reaction Mo(N(CH3)2)* → Mo(CH3NCH2)* + H* on Mo(321) | rev-vdW-DF2 (remark: this method missed its lab check) | forward barrier Ea,fwd, referenced to the adsorbed reactant 0.42 eV